First-principles data

[r²SCAN] Ni7Pt5 (space group C2/m, no. 12): longitudinal speed of sound in a polycrystal = 4.783 km/s, transverse speed of sound in a polycrystal = 2.462 km/s, elastic Debye temperature = 350.7 K
[PET-OMat-S (machine-learned potential)] Zn2HfMg (space group Fm-3m, no. 225): longitudinal speed of sound in a polycrystal = 4.173 km/s, transverse speed of sound in a polycrystal = 2.280 km/s, elastic Debye temperature = 291.0 K
[GGA-PBEsol] Mn3Pt2Ni5 (space group Pmmm): longitudinal speed of sound in a polycrystal = 4.891 km/s, transverse speed of sound in a polycrystal = 2.522 km/s, elastic Debye temperature = 366.5 K
[GGA-PBEsol] Nb22TiTa (space group C2/m, no. 12): longitudinal speed of sound in a polycrystal = 4.976 km/s, transverse speed of sound in a polycrystal = 1.881 km/s, elastic Debye temperature = 244.8 K
[GGA-PBEsol] La4PtNiPd2 (space group Pmm2): longitudinal speed of sound in a polycrystal = 3.429 km/s, transverse speed of sound in a polycrystal = 1.535 km/s, elastic Debye temperature = 179.2 K
[PET-OMAD-S (machine-learned potential)] IrGe2 (space group Fm-3m, no. 225): longitudinal speed of sound in a polycrystal = 4.256 km/s, transverse speed of sound in a polycrystal = 1.597 km/s, elastic Debye temperature = 209.6 K
[DFT-LDA] KH (space group Fm-3m, no. 225): longitudinal speed of sound in a polycrystal = 4.591 km/s, transverse speed of sound in a polycrystal = 2.782 km/s, elastic Debye temperature = 335.0 K
[GGA-PBEsol] Nb5MoN6 (space group P-31m): longitudinal speed of sound in a polycrystal = 8.513 km/s, transverse speed of sound in a polycrystal = 4.946 km/s, elastic Debye temperature = 746.9 K
[SevenNet-l3i5+D3(BJ) (machine-learned potential)] Al4In4AsP5Sb2 (space group P1, no. 1): longitudinal speed of sound in a polycrystal = 4.834 km/s, transverse speed of sound in a polycrystal = 2.570 km/s, elastic Debye temperature = 292.1 K
[GGA-PBEsol] IrCo3La2 (space group R-3m, no. 166): longitudinal speed of sound in a polycrystal = 4.237 km/s, transverse speed of sound in a polycrystal = 1.873 km/s, elastic Debye temperature = 249.2 K
[MACE-MPA-0 (machine-learned potential)] FeAgCs2Cl6 (space group Fm-3m, no. 225) (remark: not the ground state): longitudinal speed of sound in a polycrystal = 3.069 km/s, transverse speed of sound in a polycrystal = 1.555 km/s, elastic Debye temperature = 171.8 K
[GFN1-xTB (tight binding)] Ga3Al3P5As (space group P1, no. 1): longitudinal speed of sound in a polycrystal = 5.829 km/s, transverse speed of sound in a polycrystal = 3.307 km/s, elastic Debye temperature = 390.7 K
[GGA-PBEsol] Cu2AuPdLu4 (space group Pm, no. 6): longitudinal speed of sound in a polycrystal = 3.433 km/s, transverse speed of sound in a polycrystal = 1.673 km/s, elastic Debye temperature = 205.3 K
[SevenNet-l3i5 (machine-learned potential)] Ba6ZrO8 (space group Fm-3m): longitudinal speed of sound in a polycrystal = 4.821 km/s, transverse speed of sound in a polycrystal = 2.723 km/s, elastic Debye temperature = 323.5 K
[GGA-PBEsol] Cd3BeTe3Se (space group R3m, no. 160): longitudinal speed of sound in a polycrystal = 3.547 km/s, transverse speed of sound in a polycrystal = 1.781 km/s, elastic Debye temperature = 193.0 K
[r²SCAN] FePt2Ga (space group I4/mmm): longitudinal speed of sound in a polycrystal = 4.485 km/s, transverse speed of sound in a polycrystal = 2.152 km/s, elastic Debye temperature = 297.1 K